Relaxed structures from a DFT study of the aqueous oxidation of the Ge-H bond of GeH3-H by peracetic acid with HF; 3 further explicit waters, its parts already together, one-step oxidation

They can include metastable forms and fragments. Learned potentials proposed many of the starting structures.

The reactants' complex (2 C, 1 F, 1 Ge, 15 H and 6 O atoms, singlet), relaxed in B3LYP-D4 in a continuum of water:
25
pbc="F F F"
Ge 2.204 0.516 2.453
H 2.619 -0.874 1.938
O 0.054 0.763 -1.42
O -0.566 1.667 -0.507
C -1.067 1.075 0.603
C -1.589 2.105 1.554
O -1.07 -0.125 0.787
F -1.413 -2.852 -2.304
O 2.188 -1.106 -1.151
O -0.067 -2.408 -0.387
O -1.921 -0.228 -2.785
H 1.855 1.422 1.262
H 0.979 0.376 3.373
H 3.372 1.133 3.244
H -0.723 0.404 -1.974
H -0.893 2.15 2.407
H -1.662 3.097 1.091
H -2.569 1.777 1.927
H -0.807 -2.676 -1.461
H 1.631 -0.302 -1.165
H 2.762 -0.993 -0.377
H 0.827 -2.093 -0.683
H -0.458 -1.603 0.028
H -1.808 -1.203 -2.72
H -1.876 -0.024 -3.733

The products' complex (2 C, 1 F, 1 Ge, 15 H and 6 O atoms, singlet), relaxed in B3LYP-D4 in a continuum of water:
25
pbc="F F F"
Ge -0.198 1.063 -1.998
H -1.317 -1.352 -3.046
O -1.686 -0.701 -2.428
O 2.113 -0.056 1.101
C 1.099 -0.886 1.121
C 1.456 -2.32 0.87
O -0.068 -0.515 1.297
F 0.954 2.523 -1.606
O -0.941 1.972 2.136
O -2.029 -1.922 -0.045
O 1.534 2.458 1.033
H 0.823 -0.034 -1.711
H -1.249 1.402 -0.947
H -0.467 1.437 -3.454
H -1.841 -1.197 -1.578
H 2.473 -2.544 1.216
H 1.42 -2.484 -0.22
H 0.723 -2.985 1.344
H 1.365 2.587 0.072
H -2.893 -1.727 0.349
H -1.669 2.245 1.557
H -1.373 -1.458 0.527
H 1.836 0.935 1.126
H -0.706 1.064 1.835
H 0.64 2.496 1.449
